First-principles data

LDA on r²SCAN+rVV10 geometries gives a freestanding (0001)-oriented film of wurtzite ZnO (P63mc, 7 cation layers thick) (2×2 cell, with 2 × (OH⁻ added on the positive face and H⁺ added on the negative face), doped with 1 In for Zn and 1 N for O per 36 Å² cell, dopants in the middle layers) (remark: not checked against measurements) a solution energy (taking up bixbyite In2O3 and NH3 and giving off wurtzite ZnO and H2O) of 2.081 eV per In.